DFT results

According to HSE06, NbNS (space group Immm) has an E_f of -0.74 eV/atom.
According to PET-OMat-S (machine-learned potential), HgGa₄Sb₄S (space group R3m) has a Hill-averaged shear modulus G_H of 25.58 GPa, a polycrystalline Young's modulus (Hill) of 64.43 GPa, an elastic constant C11 of 82.05 GPa, an elastic constant C12 of 26.12 GPa, an elastic constant C13 of 23.01 GPa and an elastic constant C33 of 93.65 GPa.
At the vdW-DF-cx level, Mg₂Hg₃STe₄ (space group R3m) shows an atomic volume of 32.0 Å3/atom.
According to HSE06, SrClI (space group P4/nmm) (remark: doubtful: it includes the strain energy of another functional's geometry) has an E_f of -2.32 eV/atom.
According to PBEsol, Ba4BiSb3O10 (space group P1) has an atomic volume of 17.8 Å3/atom.
According to r2SCAN+rVV10, Mo₂SSe₃ (space group P1̄) has a crystal density of 6.139 g cm⁻³, an average nearest-neighbor distance of 2.471 Å, an a-axis length of 6.499 Å, a b of 6.743 Å, a lattice parameter c of 6.802 Å and a mean bond length between the Mo site and its 6 nearest neighbours of 2.533 Å.
According to PBEsol, Al3Ru2 (space group P-3m1) has a calculated E_g of 0.00 eV.
According to PBEsol, BaSrSbCl (space group R3m) has an average electron effective mass of 0.40 m0.
According to HISS, ZnScSe₂ (space group R3̄m) has an atomic volume of 20.7 Å3/atom.
In experiments on unstrained CaWO4 (I41/a), the refractive index is 1.94 (at 420 nm). According to HSE06+BSE, scheelite CaWO₄ (uniaxially strained by +3% along [001], zero transverse strain) has an exciton binding energy (lowest direct state) of 1.591 eV, an E_opt (first bright exciton) of 4.627 eV and a n_BSE(589 nm) of 2.001.
At the SCAN level, Ga2Al3Sb3As2 (space group Imm2) (remark: doubtful: it includes the strain energy of another functional's geometry) shows an E_f of -0.30 eV/atom.
According to r2SCAN+rVV10, MnSeF (space group P3m1) (shear strain of +2.25% between the [112̄0] and [11̄00] directions) has an average nearest-neighbor distance of 2.252 Å, a shortest center-to-vertex distance in the F coordination polyhedron of 2.131 Å and a longest F bond length in the first coordination shell of 2.195 Å.